At the BLYP level, tetragonal AgHf in P4/nmm (sheared by +2.25% between the [100] and [001] axes) shows an electronic density of states near the Fermi level (within about 0.2 eV) of 0.549 states/eV per atom, an average v_F of 4.968 10⁵ m/s, a strain-induced change in total energy of 2.259 meV atom⁻¹ and a stress in shear of 1.575 GPa.
At the HSE03 level, Cu in Im-3m shows an electronic density of states near the Fermi level (within about 0.2 eV) of 0.257 states/eV per atom, an average v_F of 13.39 10⁵ m/s and an E − E_fcc of 45.65 meV atom⁻¹.
At the revTPSS level, tetragonal InScLu2N in P4/mmm shows an electronic density of states near the Fermi level (within about 0.2 eV) of 0.372 states/eV per atom.
According to PBEsol, orthorhombic InBa2P2 in Cmc21 (ε_biax = +1% in the (001) plane) (remark: doubtful) has an electronic density of states near the Fermi level (within about 0.2 eV) of 0.333 states/eV per atom.
According to LDA, AuRh7 in Fm-3m has an electronic density of states near the Fermi level (within about 0.2 eV) of 1.679 states/eV per atom.
At the MS0 level, Sr2AuCuP2 in P-6m2 (on the lattice of Sr2NiCuP2) shows an electronic density of states near the Fermi level (within about 0.2 eV) of 0.265 states/eV per atom.
According to r2SCAN-L, orthorhombic SnAgCa4N2 in Amm2 (+2.4% strain along [001], no Poisson relaxation) has an electronic density of states near the Fermi level (within about 0.2 eV) of 0.278 states/eV per atom.
At the SCAN+rVV10 level, tetragonal Ag3TiHf in P4mm (keeping the HfTiCu3 lattice) shows an electronic density of states near the Fermi level (within about 0.2 eV) of 0.332 states/eV per atom, a DOS spin polarization near E_F of -4.99 % and a maximum local spin moment of 0.438 Bohr magnetons.
At the r²SCAN level, CaPdCuGa2 in I-4m2 (at 5 GPa) shows an electronic density of states near the Fermi level (within about 0.2 eV) of 0.480 states/eV per atom.
At the r²SCAN level, Ba2Ni2Sn in C2/c shows an electronic density of states near the Fermi level (within about 0.2 eV) of 0.773 states/eV per atom.
According to LDA, cubic Co2Ta in Fd-3m has an electronic density of states near the Fermi level (within about 0.2 eV) of 1.500 states/eV per atom, a DOS spin polarization near E_F of -7.35 % and a maximum local spin moment of 0.183 Bohr magnetons.
At the SG4 level, BaSbAs2 in C2/m (at 1 GPa) shows an electronic density of states near the Fermi level (within about 0.2 eV) of 0.162 states/eV per atom.
At the vdW-DF level, monoclinic Co2Sc2Mg3 in C2/m (-2.4% strain along [001], no Poisson relaxation) shows an electronic density of states near the Fermi level (within about 0.2 eV) of 0.686 states/eV per atom.
According to PBEsol, tetragonal SnNi6Cr in P4/mmm has an electronic density of states near the Fermi level (within about 0.2 eV) of 0.925 states/eV per atom, a DOS spin polarization near E_F of 61.85 % and a maximum local spin moment of 1.682 Bohr magnetons.
According to PBEsol, IrCo3Ru in R3m (remark: doubtful) has an electronic density of states near the Fermi level (within about 0.2 eV) of 1.379 states/eV per atom.
At the OFR2 level, orthorhombic Ag5Pt3 in Cmmm shows an electronic density of states near the Fermi level (within about 0.2 eV) of 0.463 states/eV per atom.
According to OFR2, tetragonal Sn3C2 in I-4m2 (remark: doubtful) has an electronic density of states near the Fermi level (within about 0.2 eV) of 0.355 states/eV per atom.
At the PBEsol level, monoclinic Ta6Ti2Zr in C2/m shows an electronic density of states near the Fermi level (within about 0.2 eV) of 1.658 states/eV per atom, a Hill-averaged shear modulus G_H of 44.83 GPa, a Young's modulus E in the Hill approximation of 123.4 GPa, a Poisson's ratio (Hill) of 0.377, a longitudinal wave speed c_L in a polycrystal of 4.145 km/s and a transverse sound velocity v_t of the polycrystalline aggregate of 1.845 km/s.
At the PBEsol level, tetragonal AlCoCr6 in P4/mmm (remark: doubtful) shows an electronic density of states near the Fermi level (within about 0.2 eV) of 0.873 states/eV per atom, a DOS spin polarization near E_F of 14.44 %, a maximum local spin moment of 1.108 Bohr magnetons, an E_MAE (easy axis > 0) of 0.007 meV atom⁻¹, a MAE per unit volume (positive for easy-axis anisotropy) of 0.096 MJ/m³ and an atomic orbital magnetic moment (most magnetic element) of 0.001 Bohr magnetons.
At the HSE06 level, trigonal Sc2N3 in P-3m1 shows an electronic density of states near the Fermi level (within about 0.2 eV) of 0.417 states/eV per atom.
At the PBEsol level, Rb3MnH6 in Fm-3m shows an electronic density of states near the Fermi level (within about 0.2 eV) of 0.683 states/eV per atom, a DOS spin polarization near E_F of -100 % and a maximum local spin moment of 1.636 Bohr magnetons.
At the LDA level, MoTlOF2 in P4/mmm shows an electronic density of states near the Fermi level (within about 0.2 eV) of 0.610 states/eV per atom.
According to PBEsol, cubic Pb2FeZrO6 in Fm-3m (keeping the TiFePb2O6 lattice) has an electronic density of states near the Fermi level (within about 0.2 eV) of 0.321 states/eV per atom, a DOS spin polarization near E_F of -100 % and a maximum local spin moment of 1.552 Bohr magnetons.
According to PBEsol, monoclinic Ti3TaP4 in C2 (at a pressure of 4 GPa) has an electronic density of states near the Fermi level (within about 0.2 eV) of 0.908 states/eV per atom.